| compound | symmetry | case | functional | remark | result |
|---|---|---|---|---|---|
| NbTa₂O₆ | P3̄m1 | - | MACE-MPA-0 (machine-learned potential) | doubtful: it relaxed to a cell whose proportions differ from the given one's by over 8% | Hill shear modulus 63.18 GPa; aggregate Young's modulus Y (VRH) 177.0 GPa; elastic stiffness coefficient c11 382.8 GPa; elastic stiffness coefficient c12 246.8 GPa; elastic stiffness coefficient c13 270.6 GPa; elastic stiffness coefficient c33 334.5 GPa |
| NaAsF₆ (sodium hexafluoroarsenate) | Fm3̄m | constrained to the NaSbF₆ lattice | GGA-PBEsol | - | Hill shear modulus 5.32 GPa; aggregate Young's modulus Y (VRH) 13.35 GPa; elastic stiffness coefficient c11 19.63 GPa; elastic stiffness coefficient c12 3.85 GPa; elastic stiffness coefficient c44 4.06 GPa |
| SnSi5Ge6 | P3m1 | - | GFN1-xTB (tight binding) | - | Hill shear modulus 33.31 GPa; aggregate Young's modulus Y (VRH) 86.61 GPa; elastic stiffness coefficient c11 119.5 GPa; elastic stiffness coefficient c12 49.91 GPa; elastic stiffness coefficient c13 44.13 GPa; elastic stiffness coefficient c33 134.3 GPa |
| Sc₃AlO₆ | R3 | - | SevenNet-0 (machine-learned potential) | - | Hill shear modulus 84.65 GPa; aggregate Young's modulus Y (VRH) 219.7 GPa; elastic stiffness coefficient c11 316.3 GPa; elastic stiffness coefficient c12 148.9 GPa; elastic stiffness coefficient c13 115.8 GPa; elastic stiffness coefficient c33 255.3 GPa |
| BaCaTi2O6 | Fm-3m | on the lattice of BaSrTi2O6 | MACE-MPA-0+D3(BJ) (machine-learned potential) | - | Hill shear modulus 106.0 GPa; aggregate Young's modulus Y (VRH) 263.7 GPa; elastic stiffness coefficient c11 300.7 GPa; elastic stiffness coefficient c12 107.3 GPa; elastic stiffness coefficient c44 112.7 GPa; ν_H 0.244 |
| CeSnO₄ | C2/c | - | SevenNet-0 (machine-learned potential) | - | Hill shear modulus 60.53 GPa; aggregate Young's modulus Y (VRH) 158.5 GPa; ν_H 0.309; polycrystalline P-wave velocity 5.727 km/s; polycrystalline transverse sound velocity 3.011 km/s; θ_D^el 422.2 K |
| Sb₂SeTe₂ | R3m | - | MACE-MPA-0+D3(BJ) (machine-learned potential) | - | Hill shear modulus 18.14 GPa; aggregate Young's modulus Y (VRH) 46.94 GPa; elastic stiffness coefficient c11 68.95 GPa; elastic stiffness coefficient c12 24.43 GPa; elastic stiffness coefficient c13 28.47 GPa; elastic stiffness coefficient c33 45.73 GPa |
| cubic NdNiO₃ | - | - | PET-OMat-S (machine-learned potential) | not the ground state | Hill shear modulus 93.20 GPa; aggregate Young's modulus Y (VRH) 234.9 GPa; frequency of the highest optical mode at Γ in the computed cell 659.3 cm^-1; ν_H 0.260; polycrystalline P-wave velocity 6.205 km/s; polycrystalline transverse sound velocity 3.532 km/s |